Simulation summary

Co2N, (100) film, about 8 Å thick
functional: vdW-DF3-opt2
work function: 4.78 eV

RhFeTi4 (space group #123), (110) facet, 8.5 Å thick
functional: DFT (r2SCAN)
work function: 4.20 eV